Simulation summary

Within r2SCAN on r2SCAN+rVV10 geometries, one Kr atom in amorphous SnO2 network (at one cell's lowest site, centred 1.43 Å from the nearest atom of the undisturbed glass, closest contact Kr to O 2.61 Å) (remark: not checked against measurements; a learned potential made the glass; bonds of the glass change) is found to have a solution energy (from the free gas, negative if bound) of 2.81 eV.
an extra V atom in amorphous Ru72B28 (relaxed from the largest voids, mean over sites) was studied in PBEsol on r2SCAN geometries (remark: not checked against measurements; a learned potential made the glass), where its solution energy (against bulk V) equals -0.53 eV and its solution energy at the easiest hop's saddle (against bulk V) equals 1.25 eV.
Gallium at the niobium position (Ga_Nb) in niobium monocarbide (NbC) [Fm-3m] (rich limits set by the pure elements or spontaneous vacancies, ignoring other compounds) was studied in optB86b-vdW on r2SCAN geometries (remark: not checked against measurements), where its solution energy (Nb-rich, Ga from bulk Ga) equals 2.87 eV and its solution energy (C-rich, Ga from bulk Ga) equals 2.74 eV.
Within r2SCAN, an isolated Ir atom dissolved in sp²-bonded a-BN (charge +1, Fermi level at mid-gap, mean over cells' lowest sites) (remark: not checked against measurements; the glass is a bond-switching model; the guest binds to a flaw of the glass in some cells; the glass settled further in some cells) is found to have a solution energy (against bulk Ir) of 3.03 eV and a solution energy (against a free Ir atom) of -4.08 eV.
Within rev-vdW-DF2 on r2SCAN+rVV10 geometries, one H2O molecule in amorphous In2O3 network (at one cell's lowest site, centred 2.22 Å from the nearest atom of the undisturbed glass, closest contact H to O 1.37 Å) (remark: not checked against measurements; a learned potential made the glass; for the intact gas, which may also react with the glass) is found to have a solution energy (from the free gas, negative if bound) of -0.80 eV.
Within r2SCAN, Cl bound to the Al vacancy in tantalum aluminum carbide (Ta2AlC) [P63/mmc] (Cl next to 3 Ta, including the vacancy's formation, Cl taken from Cl2 gas, removed Al referred to the pure element) (remark: not checked against measurements) is found to have a solution energy (without zero-point energy) of 2.68 eV and a solution energy (with zero-point energy) of 2.72 eV.
Within RPBE on rescaled r2SCAN geometries, F bound to the V vacancy in vanadium monocarbide (VC) [Fm-3m] (F next to 5 V and 10 C, host C displaced off the lattice sites, including the vacancy's formation, F taken from HF with release of H2, removed V referred to the pure element) (remark: not checked against measurements; run without spin, though r2SCAN would give the crystal moments) is found to have a solution energy (without zero-point energy) of 3.59 eV and a solution energy (with zero-point energy from r2SCAN) of 3.54 eV.
Within PBEsol on rescaled r2SCAN geometries, O trapped at a vacancy of N in Nb2N [P-31m] (the lowest of the inequivalent N sites, O next to 6 Nb, including the vacancy's formation, O taken from O2 gas, removed N referred to the pure element) (remark: not checked against measurements) is found to have a solution energy (without zero-point energy) of -0.55 eV and a solution energy (with zero-point energy from r2SCAN) of -0.52 eV.